Simulation summary

GFN1-xTB (tight binding) predicts that a neutral lattice vacancy (Va_{Si}) (site 2 of 2) in R8 silicon (32-atom supercell, elemental reference states) has a formation energy of 1.1 eV.